[hybrid DFT (HSE06)] monoclinic hafnium oxide [P2₁/c], Y_Hf-S_O associate, global-minimum configuration found for each charge state (remark: not checked against measurements): transition level above the valence band top at a hydrostatic volume change of -1.5% (+1/-1) = 2.264 eV, transition level above the valence band top at a hydrostatic volume change of +1.5% (+1/-1) = 2.385 eV, transition level above the valence band top at -2% biaxial strain in the (001) plane (+1/-1) = 2.540 eV, transition level above the valence band top at +2% biaxial strain in the (001) plane (+1/-1) = 2.218 eV, transition level above the valence band top at -1% strain under uniaxial stress along [100] (+1/-1) = 2.286 eV, transition level above the valence band top at +1% strain under uniaxial stress along [100] (+1/-1) = 2.365 eV
[hybrid DFT (HSE06)] boron nitride (BN) [F-43m], Vac_N-Mg_B associate, global-minimum configuration found for each charge state (remark: not checked against measurements): transition level above the valence band top at a hydrostatic volume change of -1.5% (0/-1) = 4.630 eV, transition level above the valence band top at a hydrostatic volume change of +1.5% (0/-1) = 4.605 eV, transition level above the valence band top at -2% biaxial strain in the (001) plane in the most favourable orientation (0/-1) = 4.279 eV, transition level above the valence band top at +2% biaxial strain in the (001) plane in the most favourable orientation (0/-1) = 4.291 eV, transition level above the valence band top at -1% strain under uniaxial stress along [110] in the most favourable orientation (0/-1) = 4.489 eV, transition level above the valence band top at +1% strain under uniaxial stress along [110] in the most favourable orientation (0/-1) = 4.488 eV
[hybrid DFT (HSE06)] zinc-blende GaAs [F-43m], Bi on Ga's site, in its lowest form at each charge: transition level above the valence band top at a hydrostatic volume change of -1.5% (+1/0) = 0.756 eV, transition level above the valence band top at a hydrostatic volume change of +1.5% (+1/0) = 0.728 eV, transition level above the valence band top at -2% biaxial strain in the (001) plane (+1/0) = 0.673 eV, transition level above the valence band top at +2% biaxial strain in the (001) plane (+1/0) = 0.576 eV, transition level above the valence band top at -1% strain under uniaxial stress along [110] (+1/0) = 0.685 eV, transition level above the valence band top at +1% strain under uniaxial stress along [110] (+1/0) = 0.700 eV
[hybrid DFT (HSE06)] 4H-silicon carbide [P6₃mc], Vac_C-Ge_Si associate, global-minimum configuration found for each charge state (remark: not checked against measurements): transition level above the valence band top at a hydrostatic volume change of -1.5% (+1/0) = 1.717 eV, transition level above the valence band top at a hydrostatic volume change of +1.5% (+1/0) = 1.747 eV, transition level above the valence band top at +2% biaxial strain in the (001) plane (+1/0) = 1.695 eV, transition level above the valence band top at -1% strain under uniaxial stress along [100] in the most favourable orientation (+1/0) = 1.584 eV, transition level above the valence band top at +1% strain under uniaxial stress along [100] in the most favourable orientation (+1/0) = 1.670 eV
[hybrid DFT (HSE06)] cubic diamond (carbon), N_C-Mg_C associate, global-minimum configuration found for each charge state: transition level above the valence band top at a hydrostatic volume change of -1.5% (+1/0) = 1.316 eV, transition level above the valence band top at a hydrostatic volume change of +1.5% (+1/0) = 1.312 eV, transition level above the valence band top at -2% biaxial strain in the (001) plane in the most favourable orientation (+1/0) = 1.121 eV, transition level above the valence band top at +2% biaxial strain in the (001) plane in the most favourable orientation (+1/0) = 1.003 eV, transition level above the valence band top at -1% strain under uniaxial stress along [110] in the most favourable orientation (+1/0) = 1.247 eV, transition level above the valence band top at +1% strain under uniaxial stress along [110] in the most favourable orientation (+1/0) = 1.255 eV
[hybrid DFT (HSE06)] diamond-cubic Ge [Fd-3m], Pt on Ge's site, in its lowest form at each charge (remark: the spin is unsure): transition level above the valence band top at a hydrostatic volume change of -1.5% (0/-1) = 0.500 eV, transition level above the valence band top at a hydrostatic volume change of +1.5% (0/-1) = 0.480 eV, transition level above the valence band top at -2% biaxial strain in the (001) plane in the most favourable orientation (0/-1) = 0.514 eV, transition level above the valence band top at +2% biaxial strain in the (001) plane in the most favourable orientation (0/-1) = 0.229 eV, transition level above the valence band top at -1% strain under uniaxial stress along [110] in the most favourable orientation (0/-1) = 0.450 eV, transition level above the valence band top at +1% strain under uniaxial stress along [110] in the most favourable orientation (0/-1) = 0.422 eV
[hybrid DFT (HSE06)] α-gallium nitride, P_N-Ca_Ga associate, global-minimum configuration found for each charge state (remark: the pair may not be bound; not checked against measurements): transition level above the valence band top at a hydrostatic volume change of -1.5% (0/-1) = 1.101 eV, transition level above the valence band top at a hydrostatic volume change of +1.5% (0/-1) = 1.099 eV, transition level above the valence band top at +2% biaxial strain in the (001) plane (0/-1) = 1.144 eV, transition level above the valence band top at +1% strain under uniaxial stress along [100] in the most favourable orientation (0/-1) = 1.098 eV
[hybrid DFT (HSE06)] alpha-quartz germanium dioxide [P3₁21], Hᵢ-Al_Ge associate, global-minimum configuration found for each charge state (remark: the supercell may bias an open shell's anisotropy; not checked against measurements): transition level above the valence band top at a hydrostatic volume change of -1.5% (+1/0) = 0.609 eV, transition level above the valence band top at a hydrostatic volume change of +1.5% (+1/0) = 0.584 eV, transition level above the valence band top at -2% biaxial strain in the (001) plane (+1/0) = 0.628 eV, transition level above the valence band top at +2% biaxial strain in the (001) plane (+1/0) = 0.542 eV, transition level above the valence band top at -1% strain under uniaxial stress along [100] in the most favourable orientation (+1/0) = 0.598 eV, transition level above the valence band top at +1% strain under uniaxial stress along [100] in the most favourable orientation (+1/0) = 0.589 eV